Simulation summary

At the DFT (PBEsol) level, the (10-10) surface of Sc2SiTe [R-3m] (3.4 Å film) shows a density of states within about 0.2 eV of the Fermi energy of 0.623 states/eV per atom.